DFT results

| Formula | Space group | Case | Functional | Remark | Result |
|---|---|---|---|---|---|
| α-Ga2O3 | R-3c | Sb on Ga's site, charge +2, no free-carrier scattering, 1e20 defects/cm³, averaged over directions | PBEsol (partly with r2SCAN force constants) + T-matrix and Boltzmann transport | the same calculation in r2SCAN missed its lab check on dopants that give free carriers; the defect's scattering is probably a little low | κL (300 K, boundary MFP 20 nm) 5.39 W/m·K; κL (300 K, boundary MFP 100 nm) 8.22 W/m·K; κL (300 K, boundary MFP 1000 nm) 12.0 W/m·K |
| 4H-CSi | P63mc, hexagonal | interstitial H, 4H structure, charge state -1, defect density 1e20 cm^-3, orientationally averaged, electron-phonon scattering not included | PBEsol (partly with r2SCAN force constants) + T-matrix and Boltzmann transport | the same calculation in r2SCAN missed its lab check on dopants that give free carriers; the defect's scattering is probably a little low | κL (300 K, boundary MFP 20 nm) 26.6 W/m·K; κL (300 K, boundary MFP 100 nm) 62.7 W/m·K; κL (300 K, boundary MFP 1000 nm) 136 W/m·K |
| zincblende AsGa | - | interstitial W, neutral charge state | PBEsol (partly with r2SCAN force constants) + T-matrix and Boltzmann transport | the same calculation in r2SCAN missed its lab check; from a small supercell, whose images affect the defect strongly; the force constants are rough | phonon thermal conductivity at room temperature and a defect density of 1 × 10¹⁷ cm⁻³ 35.8 W/m·K; phonon heat conductivity for 1 × 10¹⁸ defects per cubic centimetre at room temperature 34.5 W/m·K; lattice thermal conductivity (LTC) with 1 × 10^19 defects/cm^3 at room temperature 27.8 W/m·K; lattice thermal conductivity κL (300 K, 1e20 defects/cm³) 14.9 W/m·K; κph (T = 300 K, n_def = 1 × 10²¹ cm⁻³) 5.74 W/m·K |
| cubic AsB | F-43m, cubic | P-on-B substitution, net charge +1, 1 unpaired e⁻, 1E20 defects/cc, free-carrier scattering omitted | HSE06 (partly with r2SCAN force constants) + T-matrix and Boltzmann transport | the same calculation in r2SCAN missed its lab check on dopants that give free carriers; leaves out scattering by the defect's spin or reorientation; rough, as its electronic state depends on the k-points | κL (300 K, boundary MFP 20 nm) 18.3 W/m·K; κL (300 K, boundary MFP 100 nm) 45.0 W/m·K; κL (300 K, boundary MFP 1000 nm) 76.5 W/m·K |
| wurtzite AlN | P63mc | H on N's site, charge -1, 1 unpaired electron, H relaxed off the site, like an interstitial beside a vacancy, no free-carrier scattering, 1e20 defects/cm³ | r2SCAN + T-matrix and Boltzmann transport | this method missed its lab check on dopants that give free carriers; the defect's scattering is probably a little low; leaves out scattering by the defect's spin or reorientation; the change in the bonds probably reaches beyond the atoms calculated | κL (⊥ c, 300 K) 105 W/m·K; phonon thermal conductivity parallel to the c-axis at room temperature 104 W/m·K |
| Si-I | - | Tl at a substitutional site, q = -1, without phonon-carrier scattering | r2SCAN + T-matrix and Boltzmann transport | this method missed its lab check on dopants that give free carriers | phonon thermal conductivity at room temperature and a defect density of 1 × 10¹⁷ cm⁻³ 162 W/m·K; phonon heat conductivity for 1 × 10¹⁸ defects per cubic centimetre at room temperature 151 W/m·K; lattice thermal conductivity (LTC) with 1 × 10^19 defects/cm^3 at room temperature 121 W/m·K; lattice thermal conductivity κL (300 K, 1e20 defects/cm³) 58.2 W/m·K |
| BN | F-43m | interstitial Fe, charge +2, no free-carrier scattering, 1e20 defects/cm³ | PBEsol (partly with r2SCAN force constants) + T-matrix and Boltzmann transport | the same calculation in r2SCAN missed its lab check on dopants that give free carriers; the defect's scattering is probably a little low; from a small supercell, whose images affect the defect strongly; rough, as an atom is too loosely held to be harmonic | phonon thermal conductivity at room temperature including only the defect's force-constant perturbation and not its mass 187 W/m·K |
| wurtzite GaN | - | interstitial Li, charge state +1, free-carrier scattering neglected, defect concentration 1 × 10²⁰ cm⁻³, directionally averaged | PBEsol (partly with r2SCAN force constants) + T-matrix and Boltzmann transport | the same calculation in r2SCAN missed its lab check on dopants that give free carriers; the defect's scattering is probably a little low | κL (300 K, boundary MFP 20 nm) 16.6 W/m·K; κL (300 K, boundary MFP 100 nm) 39.0 W/m·K; κL (300 K, boundary MFP 1000 nm) 83.6 W/m·K |
| diamond (C) | - | interstitial Cl, q = -1, without phonon-carrier scattering | HSE06 (partly with r2SCAN force constants) + T-matrix and Boltzmann transport | the same calculation in r2SCAN missed its lab check on dopants that give free carriers; from a small supercell, whose images affect the defect strongly | phonon thermal conductivity at room temperature and a defect density of 1 × 10¹⁷ cm⁻³ 2600 W/m·K; phonon heat conductivity for 1 × 10¹⁸ defects per cubic centimetre at room temperature 2430 W/m·K; lattice thermal conductivity (LTC) with 1 × 10^19 defects/cm^3 at room temperature 1650 W/m·K; lattice thermal conductivity κL (300 K, 1e20 defects/cm³) 674 W/m·K; κph (T = 300 K, n_def = 1 × 10²¹ cm⁻³) 247 W/m·K |
| zincblende BP | F-43m, cubic | Sn-on-B substitution, q = +1, without phonon-carrier scattering | HSE06 (partly with r2SCAN force constants) + T-matrix and Boltzmann transport | the same calculation in r2SCAN missed its lab check on dopants that give free carriers; from a small supercell, whose images affect the defect strongly | phonon thermal conductivity at room temperature and a defect density of 1 × 10¹⁷ cm⁻³ 528 W/m·K; phonon heat conductivity for 1 × 10¹⁸ defects per cubic centimetre at room temperature 485 W/m·K; lattice thermal conductivity (LTC) with 1 × 10^19 defects/cm^3 at room temperature 353 W/m·K; lattice thermal conductivity κL (300 K, 1e20 defects/cm³) 151 W/m·K; κph (T = 300 K, n_def = 1 × 10²¹ cm⁻³) 42.7 W/m·K |
| zincblende GeSi | F-43m, cubic | Sn-on-Si substitution, ordered cell, neutral defect density 1e20 cm⁻³ | r2SCAN + T-matrix and Boltzmann transport | this method missed its lab check; the real, disordered material conducts heat much less well | phonon thermal conductivity at room temperature with the defect's mass mismatch but unchanged force constants 58.3 W/m·K; lattice thermal conductivity κL at room temperature including only the force-constant perturbation of the defect 103 W/m·K |
| sapphire (Al2O3) | - | W-on-Al substitution, net charge +3 per defect, number density 1 x 10^20/cm^3, scattering by free charge carriers excluded | r2SCAN + T-matrix and Boltzmann transport | this method missed its lab check on dopants that give free carriers; the defect's scattering is probably a little low | κL (⊥ c, 300 K) 23.2 W/m·K; phonon thermal conductivity parallel to the c-axis at room temperature 24.1 W/m·K |
| diamond-cubic Ge | Fd-3m | Ca on Ge's site, charge -2, Ca relaxed off the site, like an interstitial beside a vacancy, no free-carrier scattering, 1e20 defects/cm³ | PBEsol (partly with r2SCAN force constants) + T-matrix and Boltzmann transport | the same calculation in r2SCAN missed its lab check on dopants that give free carriers; from a small supercell, whose images affect the defect strongly; the host's gap nearly or wholly closes in this functional; rough, as an atom is too loosely held to be harmonic; sensitive to a small gap between the defect's levels | phonon thermal conductivity at room temperature with the defect's mass mismatch but unchanged force constants 47.4 W/m·K; lattice thermal conductivity κL at room temperature including only the force-constant perturbation of the defect 18.4 W/m·K |
| rhombohedral GaInO4Zn | R3m, rhombohedral | Ca-on-Zn substitution, ordered structural model, uncharged defects at 1 × 10²⁶ m⁻³, orientation-averaged | PBEsol (partly with r2SCAN force constants) + T-matrix and Boltzmann transport | the same calculation in r2SCAN missed its lab check; the real, disordered material conducts heat much less well | phonon thermal conductivity at room temperature with the defect's mass mismatch but unchanged force constants 22.7 W/m·K; lattice thermal conductivity κL at room temperature including only the force-constant perturbation of the defect 20.6 W/m·K |
| zincblende AlP | - | interstitial O, net charge -2 per defect, number density 1 x 10^20/cm^3, scattering by free charge carriers excluded | PBEsol (partly with r2SCAN force constants) + T-matrix and Boltzmann transport | the same calculation in r2SCAN missed its lab check on dopants that give free carriers; the defect's scattering is probably a little low | κL (300 K, boundary MFP 20 nm) 8.24 W/m·K; κL (300 K, boundary MFP 100 nm) 15.5 W/m·K; κL (300 K, boundary MFP 1000 nm) 27.8 W/m·K |
| alpha-BeO | - | vacant Be lattice site, q = -2, without phonon-carrier scattering, orientational average | PBEsol (partly with r2SCAN force constants) + T-matrix and Boltzmann transport | the same calculation in r2SCAN missed its lab check on dopants that give free carriers; the defect's scattering is probably a little low; a lower structure may have been missed; this charge state may not be the stable one | phonon thermal conductivity at room temperature and a defect density of 1 × 10¹⁷ cm⁻³ 371 W/m·K; phonon heat conductivity for 1 × 10¹⁸ defects per cubic centimetre at room temperature 366 W/m·K; lattice thermal conductivity (LTC) with 1 × 10^19 defects/cm^3 at room temperature 330 W/m·K; lattice thermal conductivity κL (300 K, 1e20 defects/cm³) 189 W/m·K; κph (T = 300 K, n_def = 1 × 10²¹ cm⁻³) 68.1 W/m·K |
| beta-Si3N4 | P63/m | In on Si's site, charge -3, In relaxed off the site, like an interstitial beside a vacancy, no free-carrier scattering, averaged over directions | r2SCAN + T-matrix and Boltzmann transport | this method missed its lab check on dopants that give free carriers; the defect's scattering is probably a little low; rough, as it's largely extrapolated to long waves; this method makes the pure crystal's conductivity far too high | κph (T = 300 K, n_def = 1 × 10²¹ cm⁻³) 19.9 W/m·K |
| zincblende AlAs | - | Mg-on-Al substitution, net charge -1 per defect, number density 1 x 10^20/cm^3, scattering by free charge carriers excluded | r2SCAN + T-matrix and Boltzmann transport | this method missed its lab check on dopants that give free carriers; the defect's scattering is probably a little low | lattice thermal conductivity κL at room temperature including only the force-constant perturbation of the defect 54.3 W/m·K |
| rocksalt MgO | - | Er-on-Mg substitution, q = +1, without phonon-carrier scattering | PBEsol (partly with r2SCAN force constants) + T-matrix and Boltzmann transport | the same calculation in r2SCAN missed its lab check on dopants that give free carriers; the defect's scattering is probably a little low | phonon thermal conductivity at room temperature and a defect density of 1 × 10¹⁷ cm⁻³ 54.2 W/m·K; phonon heat conductivity for 1 × 10¹⁸ defects per cubic centimetre at room temperature 53.8 W/m·K; lattice thermal conductivity (LTC) with 1 × 10^19 defects/cm^3 at room temperature 50.7 W/m·K; lattice thermal conductivity κL (300 K, 1e20 defects/cm³) 36.6 W/m·K; κph (T = 300 K, n_def = 1 × 10²¹ cm⁻³) 14.0 W/m·K |